DFT results

oxygen on a monolayer of Pd on Ru(0001) at +1.2% strain; the mean of r²SCAN and BEEF-vdW; adsorption energy ΔE_O at θ = 1/4 ML: -0.78 eV; differential O adsorption energy from 1/4 to 1/2 ML: -0.227 eV; ΔE_ads(O, 1/2 → 1 ML): 1.01 eV; adsorbate-induced work function change at 1/4 ML: 0.95 eV; wavenumber of the perpendicular mode of adsorbed O at 1/4 ML: 443 cm-1; energy change on swapping the surface and subsurface layers under oxygen: -0.079 eV per atom
In for Si in plane 3 (site 2, with 4 Si as neighbours) at a contact of amorphous Ti0.50Si0.50 on Si, sample 10; a tunnelling model on r²SCAN (VASP, relaxed); log10 of the specific contact resistance in Ω cm²: -9.03
the insertion of BF into H3C-SiF3; OrbMol (a learned potential, on PBE0 structures); ΔE_rxn: -158.26 kJ mol⁻¹; singlet–triplet splitting of the attacking species: 262.59 kJ mol⁻¹
Sb moving along the O-Si⁴⁺-O linkage at the (110) Si/SiO₂ boundary strained by +1.5% (structure E, system charge +1, around site 25, 157° and 138° Si-O-Si bridges); PET-MAD (a learned potential); ΔEf referenced to the atom in the Si crystal and the host at the same charge q: 3.33 eV; energy change ΔE of the diffusion jump: -0.108 eV
a Σ3(111) grain boundary in W with S for its tight atom; LDA (CP2K, on a learned potential's structure); specific GB resistivity γ: 1.667 fΩ m²
oxygen adlayer on Al(111) with the second metal layer replaced by Ag; r²SCAN (VASP, four layers); adsorption energy ΔE_O at θ = 1/4 ML: -4.62 eV; differential O adsorption energy from 1/4 to 1/2 ML: -4.98 eV; ΔE_ads(O, 1/2 → 1 ML): -5.59 eV; adsorbate-induced work function change at 1/4 ML: -0.04 eV
W Σ5(310) grain boundary with C at interstitial site 3; PET-MAD (a learned potential); segregation energy normalised per defect: -2.24 eV; excess volume per unit area: 0.600 Å
O-covered Pt monolayer on Pt/Ir(111); r²SCAN (VASP, four layers); adsorption energy ΔE_O at θ = 1/4 ML: -0.853 eV; differential O adsorption energy from 1/4 to 1/2 ML: -0.355 eV; adsorbate-induced work function change at 1/4 ML: 0.06 eV; wavenumber of the perpendicular mode of adsorbed O at 1/4 ML: 500 cm-1
O_ads on Ru(0001) covered with one monolayer of Rh (strain = +4%); HSE06 (our DFT code); adsorption energy ΔE_O at θ = 1/4 ML: -2.13 eV; adsorbate-induced work function change at 1/4 ML: 0.50 eV
As_Si at the a-Ti₀.₅₀Si₀.₅₀/Si contact (plane 3, site 4, 4 Si neighbours, sample 14); DFT (r2SCAN); V_doped − V_undoped: 4.54 Å³; energy change remaining after removal of the dopant: 0.00042 eV; magnitude of the residual volume change ΔV_res after dopant removal: 0.12 Å³
Σ5(210) grain boundary in Ir with P at interstitial site 1 and B at interstitial site 2 (2-fold supercell); r²SCAN (VASP, on a learned potential's structure, coarse mesh); segregation energy normalised per defect: -1.75 eV
Σ3(112) W grain boundary co-doped with P and O at interstitial positions 1 and 3, respectively, and S on the large-volume W site (2-fold cell); PET-MAD (a learned potential); segregation energy normalised per defect: -1.97 eV; excess volume per unit area: 1.56 Å
Σ19(116) grain boundary in Ir, second form, with its tight atom taken out, in a 2-fold cell; PET-MAD (a learned potential); segregation energy normalised per defect: -0.942 eV; specific grain-boundary energy: 1.75 J/m^2; excess volume per unit area: 0.319 Å
oxygen adlayer on an Ag(111) slab strained by -4.5%; r²SCAN (our DFT code, free layers: 2, k points: 12, layers: 4); adsorption energy ΔE_O at θ = 1/4 ML: -0.234 eV; adsorbate-induced work function change at 1/4 ML: 1.71 eV
2-fold supercell of the (101̄1) grain boundary in ruthenium containing a monovacancy at the compressed site; PET-MAD (a learned potential); segregation energy normalised per defect: -0.5 eV; specific grain-boundary energy: 1.46 J/m^2; excess volume per unit area: 0.347 Å
Σ11(113) grain boundary in rhodium with fluorine both occupying interstice 1 and replacing the host atom at the large-volume site; r²SCAN (our DFT code, relaxing); segregation energy normalised per defect: -2.36 eV; specific grain-boundary energy: -5.81 J/m^2; excess volume per unit area: 1.91 Å; specific GB resistivity γ: 1.498 fΩ m²